WC predicts that Hf4ZrTiN4 (space group P2/m) has a density of states within about 0.4 eV of the Fermi level of 0.485 states/eV per atom.

r2SCAN-L gives Rh9V2Hf (space group P-3m1, #164) (+1.6% equibiaxial strain in (0001), other strain components zero) a density of states within about 0.4 eV of the Fermi level of 0.789 states/eV per atom.

HSE06 predicts that Pd4Ru2Sc3Zr3 (space group I4/mmm, #139) (biaxial ε∥ = +0.8%, (110) plane) has a density of states within about 0.4 eV of the Fermi level of 0.492 states/eV per atom, an energy relative to the unstrained cell of 2.060 meV/atom and a mean in-plane stress, positive in tension of 2.139 GPa.

WC predicts that hafnium monosulfide (HfS) (space group P63/mmc, #194) has a density of states within about 0.4 eV of the Fermi level of 0.321 states/eV per atom.

LDA predicts that C7Ge4Si (space group P3m1, #156) has a density of states within about 0.4 eV of the Fermi level of 0.113 states/eV per atom.

LDA gives Pt3SSe5 (space group R3, #146) a density of states within about 0.4 eV of the Fermi level of 0.220 states/eV per atom.

GGA-PBEsol gives Ga2Mn2LaC (space group P4/mmm, #123) a density of states within about 0.4 eV of the Fermi level of 0.606 states/eV per atom, a spin polarisation near the Fermi level of -24.75 %, a highest zone-centre vibration of the computed cell of 632.5 cm⁻¹ and a largest spin moment on one atom of 0.831 μB.

N12 predicts that Hf2Zr4TiVN4 (space group Imm2) has a density of states within about 0.4 eV of the Fermi level of 0.516 states/eV per atom.

optPBE-vdW predicts that Ge2SiC (space group P3m1, #156) has a density of states within about 0.4 eV of the Fermi level of 0.156 states/eV per atom.

rev-vdW-DF2 predicts that Ni6Ru3WMo2 (space group C2/m, #12) (biaxial ε∥ = -2.4%, (001) plane) has a density of states within about 0.4 eV of the Fermi level of 0.858 states/eV per atom.

r2SCAN-L gives Ti5HfN6 (space group P-6m2, #187) a density of states within about 0.4 eV of the Fermi level of 0.385 states/eV per atom.

r²SCAN predicts that Al3Mg (space group Fmmm, #69) has a density of states within about 0.4 eV of the Fermi level of 0.362 states/eV per atom and a highest zone-centre vibration of the computed cell of 336.0 cm⁻¹.

rev-vdW-DF2 gives AlTiMg2 (space group F222, #22) (remark: doubtful: it relaxed to a cell whose proportions differ from the given one's by over 8%) a density of states within about 0.4 eV of the Fermi level of 1.073 states/eV per atom, a spin polarisation near the Fermi level of 2.86 %, a largest spin moment on one atom of 0.103 μB and an energy of mixing from Ti3Al and Mg3Al in the I4/mmm structure of 147.2 meV/atom.

r2SCAN+rVV10 predicts that ordered MoS0.5Se1.5 (space group P-3m1, #164) (in the unit cell of Ti2SSe3) has a density of states within about 0.4 eV of the Fermi level of 0.647 states/eV per atom.

LDA gives NiCoB (space group Fmmm, #69) a density of states within about 0.4 eV of the Fermi level of 1.035 states/eV per atom, a spin polarisation near the Fermi level of -10.53 % and a largest spin moment on one atom of 0.419 μB.

r2SCAN+SOC predicts that ordered Sc4ZrMg0.5Zn0.5 (space group I4/mmm, #139) has a density of states within about 0.4 eV of the Fermi level of 1.274 states/eV per atom.